Calculated properties

| Compound | Space group | Case | Theory | Result |
|---|---|---|---|---|
| Ge₃Si | P-6m2, #187 | +1.5% uniaxial deformation along [0001] | r2SCAN | energy difference ΔE with respect to the unstrained lattice 2.370 meV atom⁻¹; uniaxial stress (tension positive) 2.485 GPa |
| GeBr₄ | P-43m, #215 | under biaxial strain of +3% in the (001) plane | SevenNet-0+D3(BJ) (machine-learned potential) | energy difference ΔE with respect to the unstrained lattice 1.649 meV atom⁻¹; ⟨σ∥⟩ (tension positive) 0.250 GPa |
| enargite Cu₃AsS₄ | - | under biaxial strain of -0.8% in the (001) plane | r2SCAN | energy difference ΔE with respect to the unstrained lattice 1.490 meV atom⁻¹; ⟨σ∥⟩ (tension positive) -1.393 GPa |
| Ca2In2O5 | Ima2 | +1% biaxial strain in the (001) plane, other dimensions held | PBE | energy difference ΔE with respect to the unstrained lattice 2.178 meV atom⁻¹; ⟨σ∥⟩ (tension positive) 2.373 GPa |